Computed values

At the HSE06 level, Ag7Zn(P2O7)4 (C2) shows a V/N of 12.6 A^3/atom.
At the r2SCAN level, Ta7Ni6 (R-3m) shows a G-modulus of 108 GPa and a Young's modulus E of 280 GPa.
At the r2SCAN level, ZnInAsTe (Pca21) shows a V/N of 28.5 A^3/atom.
According to r2SCAN+U+rVV10, the (-111) surface of Li3CrV2O6 (C2/m) (on: anion) has an anion-site hydrogen adsorption energy ΔE_ads of 0.34 eV.
According to r2SCAN, Pd3B (Pnma) has a formation enthalpy of -0.27 eV/atom.
At the rev-vdW-DF2 level, SnSe2 (P21/c) shows a calculated density of 5.06 g/cc and a formation energy with respect to competing phases of 78 meV/atom. As measured, SnSe2 (trigonal, P-3m1) has a density of 6.01 g/cm³.
According to r2SCAN, the (310) surface of Ta4NbGe3 (I4/mcm) has a surface formation energy of 2.22 J/m^2.
According to r2SCAN+rVV10, the (111) surface of Au2TiAl (Fm-3m) has a work function Φ of 4.67 eV.
At the r2SCAN level, Zr5O2N (C2/c) shows a V/N of 15.0 A^3/atom.
At the rev-vdW-DF2 level, Ca4S3 (R-3m) shows a net magnetic moment μ of 0.00 μB per atom.
According to r2SCAN+rVV10, against HSE06's band edges, Fe on Si's site in SiSe2 (P21/c) has a donor level below the CBM of 2.95 eV, an acceptor level position above E_v of 1.22 eV, an energy separation between the deepest defect level and the nearest band edge of 1.22 eV, a defect-related photoluminescence (PL) peak energy of 1.72 eV and a classical capture barrier of 2.41 eV.
At the r2SCAN level, ZnZrN2 (Pna21) shows a formation enthalpy of -1.06 eV/atom.
According to r2SCAN, a neutral N vacancy in Ga3SiCN3 (Pm) has a change in net magnetic moment per vacancy of 1 μ_B.
At the PBEsol level, CaPt4Ga2 (P42/mnm) shows a calculated density of 13.44 g/cc, a formation energy with respect to competing phases of 30 meV/atom and a DOS at the Fermi level of 0.38 per eV per atom.
At the PBEsol level, La2SnS5 (Pbam) shows a V/N of 21.8 A^3/atom.
According to HSE06, a neutral Se vacancy in Mg2Cd3Se5 (I-4m2) has a change in net magnetic moment per vacancy of 0.00 μ_B.
At the HSE06 level, SrGaN (P4/nmm) shows a computed band gap E_g of 0.00 eV.
According to r2SCAN, the (02-21) surface of CoNiAs2 (P-3m1) has a surface formation energy of 1.01 J/m^2.
At the r2SCAN+rVV10 level, Ho2CuGe4O12 (P-1) shows a formation enthalpy of -2.33 eV/atom.
According to r2SCAN+rVV10, Ca3Au3In (Pnma) has a net magnetic moment μ of 0.00 μB per atom.
According to HSE06, GaGe2Sb (I-42d) has a computed lowest direct bandgap of 0.41 eV and a computed band gap in the presence of spin-orbit coupling of 0.27 eV.
At the r2SCAN level, Co8Ga (I4/mmm) shows a calculated density of 8.99 g/cc, a formation energy with respect to competing phases of 23 meV/atom, a cohesive energy of the solid of 4.54 eV/atom and a DOS at the Fermi level of 0.59 per eV per atom.
According to r2SCAN+rVV10, the (111) surface of alpha-Sr2P2O7 has a surface formation energy of 0.84 J/m^2.
At the RPBE level, the (10-14) surface of ErPtAs (P63/mmc) shows an E_ads(H) from RPBE of -0.43 eV, a CH3 adsorption energy (RPBE) of 0.61 eV and a RPBE-calculated ΔE_ads(H) − ΔE_ads(CH3) of -1.03 eV.